Calculated properties

At the LAK on r2SCAN geometries level, an O atom (neighbours Zn at 1.91 Å (which has 4 O), Zn at 1.98 Å (4 O), In at 2.10 Å (4 O); 1.74 Å from the defect) at an O vacancy (charge +2; the missing O was bonded to 2 In and 2 Zn; nearest metals In at 2.2 Å, Zn at 2.2 Å, Zn at 2.2 Å, In at 2.3 Å and Zn at 3.6 Å) in a-In–Ga–Zn–O with cation ratio In:Ga:Zn = 5:1:6 (remark: such values missed their lab check; a learned potential made the glass; includes a lasting rearrangement of the glass) shows an oxygen-17 quadrupolar coupling C_Q of 4.64 MHz and a quadrupole asymmetry parameter η of 0.50.